Simulation summary

CuH2NaS2 (Pccm), +0.5% biaxial strain in the (010) plane
functional: GGA-PBE
computed E_g: 1.59 eV

Hf3N4 (I-43d)
functional: GGA-PBE
average electron effective mass: 0.57 m₀

LiNaS2 (P6_3/mmc)
functional: PBEsol+D3(BJ)
computed E_g: 1.23 eV

Al2AsSb (P3m1)
functional: PBE0
computed lowest direct band-gap energy E_dir: 1.618 eV